Computed values

orthorhombic Pb2HfTiO6 in #25, +1% biaxial strain in the (001) plane by DFT (PBE) → computed direct band gap 2.422 eV
Ti2TaPd3Si3 in Amm2, +1.5% shear strain between [010] and [100] by DFT (r2SCAN) → average distance from each atom to its closest neighbor 2.498 Å, minimum first-shell coordination distance d_min of Ta 2.642 Å, longest Ta bond length in the first coordination shell 3.342 Å
monoclinic Sc2InAlN4 in #12, +0.8% uniaxial strain along [100] by DFT (PBEsol) (remark: without LO-TO splitting) → highest Γ-point phonon frequency 646 cm^-1
PbFe2ZrO6 in R3 by DFT (PBE) → lattice parameter a 5.456 Å, cell length c 14.30 Å, density 6.840 g/cc, average distance from each atom to its closest neighbor 2.029 Å, minimum first-shell coordination distance d_min of Fe 1.932 Å, longest Fe bond length in the first coordination shell 2.156 Å
trigonal In3P2As in #156 by GFN1-xTB (tight binding) → polycrystalline shear modulus in the Voigt-Reuss-Hill approximation 20.83 GPa, VRH Young's modulus 56.22 GPa, c11 94.46 GPa, c12 48.62 GPa, c13 43.34 GPa, c33 101.6 GPa
B6N5Sb in R32 by DFT (LDA) → computed direct band gap 1.057 eV
orthorhombic CaSrTi2O6 in #38, -1% biaxial strain in the (001) plane by DFT (PBEsol) → volume per atom 11.5 Å^3/atom
cubic PbHfO3 in Pm-3m by DFT (r2SCAN) → polycrystalline shear modulus in the Voigt-Reuss-Hill approximation 93.83 GPa, VRH Young's modulus 239.6 GPa, c11 348.0 GPa, c12 94.25 GPa, c44 76.53 GPa